Bi2O2(SO4) [Pnma] | r2SCAN+rVV10 | density ρ: 7.90 g cm⁻³ | signed distance to the hull of all other phases (positive above): 37 meV/atom | cohesive energy E$_{c}$: 4.32 eV atom⁻¹
Sc$_{5}$Se$_{4}$ [I4/m] | r2SCAN+rVV10 | density ρ: 4.35 g cm⁻³ | signed distance to the hull of all other phases (positive above): 139 meV/atom | cohesive energy E$_{c}$: 5.06 eV atom⁻¹ | density of states at the Fermi level: 0.68 per eV per atom
CaY$_{2}$O$_{4}$ [Fd-3m] | r2SCAN+rVV10 | density ρ: 4.27 g cm⁻³ | signed distance to the hull of all other phases (positive above): 67 meV/atom | cohesive energy E$_{c}$: 6.86 eV atom⁻¹
CuV3O8 [C2/m] | r2SCAN+rVV10 | density ρ: 4.05 g cm⁻³ | signed distance to the hull of all other phases (positive above): 50 meV/atom | cohesive energy E$_{c}$: 5.70 eV atom⁻¹
YScBiO [P4/nmm] | r2SCAN+rVV10 | density ρ: 6.89 g cm⁻³ | signed distance to the hull of all other phases (positive above): 268 meV/atom | cohesive energy E$_{c}$: 5.42 eV atom⁻¹ | density of states at the Fermi level: 0.40 per eV per atom
Ba$_{2}$ZnP$_{2}$ [Ibam] | r²SCAN | density ρ: 4.65 g cm⁻³ | signed distance to the hull of all other phases (positive above): -53 meV/atom | cohesive energy E$_{c}$: 3.57 eV atom⁻¹
Zr$_{7}$Pd$_{16}$InGa$_{8}$ [Fm-3m] | GGA-PBEsol | density ρ: 9.70 g cm⁻³ | signed distance to the hull of all other phases (positive above): 68 meV/atom | density of states at the Fermi level: 0.62 per eV per atom
Hg$_{3}$In [Pm-3m] | r²SCAN | density ρ: 11.52 g cm⁻³ | signed distance to the hull of all other phases (positive above): 11 meV/atom | cohesive energy E$_{c}$: 0.94 eV atom⁻¹ | density of states at the Fermi level: 0.27 per eV per atom
LiNiCoO$_{4}$ [Imma] | r²SCAN | density ρ: 4.99 g cm⁻³ | signed distance to the hull of all other phases (positive above): -22 meV/atom | cohesive energy E$_{c}$: 4.67 eV atom⁻¹
Y$_{16}$C$_{7}$BiS$_{8}$ [P-1] | HSE | density ρ: 5.17 g cm⁻³ | signed distance to the hull of all other phases (positive above): 69 meV/atom
NiCr$_{2}$S$_{4}$ [C2/m] | r²SCAN | density ρ: 4.28 g cm⁻³ | signed distance to the hull of all other phases (positive above): 11 meV/atom
LaRhI [P-3m1] | r2SCAN+rVV10 | density ρ: 6.49 g cm⁻³ | signed distance to the hull of all other phases (positive above): 4 meV/atom | cohesive energy E$_{c}$: 5.04 eV atom⁻¹ | density of states at the Fermi level: 0.05 per eV per atom
Tl$_{2}$PbHfSe$_{4}$ [C2/c] | r2SCAN+rVV10 | density ρ: 8.24 g cm⁻³ | signed distance to the hull of all other phases (positive above): -11 meV/atom | cohesive energy E$_{c}$: 4.11 eV atom⁻¹
MgRhSn4 [I4/mcm] | r²SCAN | density ρ: 7.46 g cm⁻³ | signed distance to the hull of all other phases (positive above): 59 meV/atom | cohesive energy E$_{c}$: 3.58 eV atom⁻¹ | density of states at the Fermi level: 0.45 per eV per atom
Sr$_{2}$Pd$_{2}$Bi$_{3}$ [C2/m] | r2SCAN+rVV10 | density ρ: 8.42 g cm⁻³ | signed distance to the hull of all other phases (positive above): 94 meV/atom | cohesive energy E$_{c}$: 3.55 eV atom⁻¹ | density of states at the Fermi level: 0.35 per eV per atom
cadmium indium selenide (CdIn$_{2}$Se$_{4}$) [P-42m] | r2SCAN+rVV10 | density ρ: 5.45 g cm⁻³ | signed distance to the hull of all other phases (positive above): -22 meV/atom | cohesive energy E$_{c}$: 3.19 eV atom⁻¹; vs measured: density 5.54 g/cm³ (tetragonal pseudocubic)
GaO(CH$_{4}$N$_{2}$)(CH$_{4}$PO$_{3}$N$_{2}$)(CH$_{5}$PO$_{3}$N$_{2}$)$_{2}$(OH)$_{2}$ [P1] | r2SCAN+rVV10 | density ρ: 2.11 g cm⁻³ | signed distance to the hull of all other phases (positive above): 234 meV/atom | cohesive energy E$_{c}$: 4.24 eV atom⁻¹
Os$_{2}$TaAl [Fm-3m] | r²SCAN | density ρ: 16.49 g cm⁻³ | signed distance to the hull of all other phases (positive above): -185 meV/atom | cohesive energy E$_{c}$: 7.60 eV atom⁻¹ | density of states at the Fermi level: 0.03 per eV per atom
Mg2ZnSeS2 [Cmc21] | r²SCAN | density ρ: 3.13 g cm⁻³ | signed distance to the hull of all other phases (positive above): 36 meV/atom | cohesive energy E$_{c}$: 3.59 eV atom⁻¹
V$_{3}$Ru$_{4}$Si [Im-3m] | r²SCAN | density ρ: 9.24 g cm⁻³ | signed distance to the hull of all other phases (positive above): 35 meV/atom | cohesive energy E$_{c}$: 5.94 eV atom⁻¹ | density of states at the Fermi level: 0.79 per eV per atom
CuCoS$_{4}$ [P2$_{1}$/c] | r²SCAN | density ρ: 4.63 g cm⁻³ | signed distance to the hull of all other phases (positive above): 35 meV/atom | cohesive energy E$_{c}$: 3.72 eV atom⁻¹ | density of states at the Fermi level: 0.33 per eV per atom
Nb$_{5}$Te$_{4}$ [I4/m] | r2SCAN+rVV10 | density ρ: 8.23 g cm⁻³ | signed distance to the hull of all other phases (positive above): 3 meV/atom | cohesive energy E$_{c}$: 5.34 eV atom⁻¹ | density of states at the Fermi level: 0.55 per eV per atom
Sr11Sb10 [Immm] | r2SCAN+rVV10 | density ρ: 5.07 g cm⁻³ | signed distance to the hull of all other phases (positive above): 4 meV/atom | cohesive energy E$_{c}$: 3.55 eV atom⁻¹ | density of states at the Fermi level: 0.15 per eV per atom
sodium aluminate (NaAlO$_{2}$) [Pna2$_{1}$] | r²SCAN | density ρ: 2.77 g cm⁻³ | signed distance to the hull of all other phases (positive above): -107 meV/atom | cohesive energy E$_{c}$: 5.40 eV atom⁻¹; vs measured: density 2.693 g/cm³ (β)
face-centered cubic iridium | r²SCAN | density ρ: 22.47 g cm⁻³ | cohesive energy E$_{c}$: 7.12 eV atom⁻¹ | density of states at the Fermi level: 0.873 per eV per atom; vs measured: density 22.65 g/cm³ (ccp, 293 K), cohesive energy 6.94 eV per atom (fcc)
Pr$_{2}$GeS [R-3m] | r²SCAN | density ρ: 5.93 g cm⁻³ | signed distance to the hull of all other phases (positive above): 29 meV/atom | density of states at the Fermi level: 0.20 per eV per atom
ScPt$_{2}$Cu [P4/mmm] | r²SCAN | density ρ: 13.75 g cm⁻³ | signed distance to the hull of all other phases (positive above): -41 meV/atom | cohesive energy E$_{c}$: 5.77 eV atom⁻¹ | density of states at the Fermi level: 0.16 per eV per atom
ordered Mg$_{0.2}$Cd$_{0.8}$O [R-3m] | r²SCAN | density ρ: 7.48 g cm⁻³ | signed distance to the hull of all other phases (positive above): 38 meV/atom | cohesive energy E$_{c}$: 3.58 eV atom⁻¹
BaVN$_{2}$ [P4/nmm], non-spin-polarized | r2SCAN+rVV10 | density ρ: 5.99 g cm⁻³ | cohesive energy E$_{c}$: 5.37 eV atom⁻¹
LaMg3Ag2 [P6/mmm] | r2SCAN+rVV10 | density ρ: 5.15 g cm⁻³ | signed distance to the hull of all other phases (positive above): 0 meV/atom | cohesive energy E$_{c}$: 2.88 eV atom⁻¹ | density of states at the Fermi level: 0.63 per eV per atom
LiNi4Cu7 [P-1] | r²SCAN | density ρ: 8.63 g cm⁻³ | signed distance to the hull of all other phases (positive above): 32 meV/atom | cohesive energy E$_{c}$: 3.93 eV atom⁻¹ | density of states at the Fermi level: 0.54 per eV per atom
La$_{7}$Cu$_{16}$NiO$_{32}$ [P1] | r2SCANh | density ρ: 6.48 g cm⁻³ | signed distance to the hull of all other phases (positive above): 32 meV/atom